crystal, system, functional, remark, shortest axis of the pseudocubic unit cell [Å], middle pseudocubic lattice parameter [Å], longest edge of the pseudocubic cell [Å]
tetragonal (P42/nmc) Hf0.5Zr0.5O2 with S on 6.25% of the anion sites, "fully relaxed, single Hf₁₆Zr₁₆O₆₀S₄ SQS", r²SCAN+rVV10, "not checked against measurements; the tetragonal cell is distorted, and is tetragonal only on average", 5.146, 5.170, 5.290
Al-doped polar orthorhombic ZrO₂ (Pca2₁) with Al on 6.25% of cation sites and charge-compensating vacancies on 1.56% of O sites, "on a (001) polar-phase template at +1% epitaxial strain, in its own energetically favored orientation, one Zr₃₀Al₂O₆₃ quasirandom configuration", LDA, not checked against measurements, 4.970, 5.050, 5.242
Pca2₁ HfO₂ with 6.25% Ce on the cation sites, "on a (001) polar-phase template at -1% epitaxial strain, in its own energetically favored orientation, one Hf₃₀Ce₂O₆₄ quasirandom configuration", LDA, not checked against measurements, 4.956, 5.063, 5.148
"orthorhombic HfO₂ (space group Pbca, antipolar)", "coherent with the (111) plane of the polar phase at -1% biaxial strain, in its own most stable orientation", LDA, not checked against measurements, 4.939, 4.983, 5.159